Simulation summary

1. bixbyite indium sesquioxide (Ia-3), vacancy–Mo complex (V_In–Mo_In), defect charge +1, S = 1/2, In positions (6 × O, d_avg = 2.18 Å) and (6 × O, d_avg = 2.19 Å), ~C1 point symmetry: PBEsol on HSE06 geometries (remark: this charge is never the stable one) spin population summed over all In atoms -0.02 electrons, spin population summed over all Mo atoms 0.00 electrons, spin population summed over all O atoms 1.02 electrons
2. rutile SnO2 (P42/mnm), In on Sn's site, charge +1, spin 1, about C2v symmetry: r2SCAN on HSE06 geometries spin population summed over all In atoms -0.01 electrons, spin population summed over all O atoms 2.06 electrons, spin population summed over all Sn atoms -0.05 electrons